Calculations on strontium substituting for hafnium complexed with carbon substituting for oxygen (Sr_Hf–C_O) in monoclinic HfO2 (P21/c) (charge -1, at a 3-fold site of O, C1 symmetry, atom: the defect's C, with 1 O and 2 Hf as neighbours) with DFT (r2SCAN) yield an on-site force constant (stiffest axis, with all other atoms held) of 27.8 eV/Å², an on-site force constant (middle axis, with all other atoms held) of 14.2 eV/Å² and an on-site force constant (softest axis, with all other atoms held) of 6.33 eV/Å².